Calculated properties

Oxygen substituting for nitrogen next to hafnium substituting for aluminum (O_N–Hf_Al) in w-aluminum nitride (charge -1, spin 1/2, about Cs symmetry, nucleus: N with 4 Al at 1.88 to 1.92 Å, 3.53 Å from the atom with the most spin, mean of 2 alike) was studied in PBEsol on HSE06 geometries, where its isotropic ¹⁴N hfcc equals 13.6 MHz, its axial part b of the ¹⁴N hyperfine interaction (A∥ = a_iso + 2b) equals 0.96 MHz, its ¹⁴N NQCC equals 0.21 MHz and its local spin population from Voronoi analysis equals 0.033 electrons.

Within DD-PBE0 on HSE06 geometries, strontium substituting for gallium (Sr_Ga) in α-gallium nitride (charge +1, spin 1, about Cs symmetry, nucleus: N with 4 Ga at 1.92 to 1.96 Å, 2.84 Å from the atom with the most spin, mean of 2 alike) is found to have an isotropic ¹⁴N hfcc of 2.11 MHz, an axial part b of the ¹⁴N hyperfine interaction (A∥ = a_iso + 2b) of 1.85 MHz, a ¹⁴N NQCC of 0.27 MHz and a local spin population from Voronoi analysis of 0.066 electrons.

Within r²SCAN on HSE06 geometries, Si on B's site next to a vacancy of N in BN (F-43m) (charge 0, spin 1, about C3v symmetry, nucleus: N with 3 B at 1.55 to 1.57 Å and 1 Si at 1.85 Å, 1.85 Å from the atom with the most spin, mean of 3 alike) (remark: in a test radical the isotropic part was over 25% off the all-electron value) is found to have an isotropic ¹⁴N hfcc of 7.01 MHz and an axial part b of the ¹⁴N hyperfine interaction (A∥ = a_iso + 2b) of 1.04 MHz.